Computed values

r2SCAN gives interstitial F next to interstitial H in diamond-cubic Ge in Fd-3m (at the measured lattice, charge 0) a Bader charge on a single Ge atom at 0.0 Å from the defect centre of 0.49 e, an avg. Bader charge (3 Ge sites, 2.4 Å from defect center) of 0.01 e, a Bader charge on a single Ge atom at 3.4 Å from the defect centre of 0.23 e, an avg. Bader charge (3 Ge sites, 3.6 Å from defect center) of 0.12 e, an avg. Bader charge (3 Ge sites, 4.2 Å from defect center) of 0.05 e and an avg. Bader charge (3 Ge sites, 4.6 Å from defect center) of 0.00 e.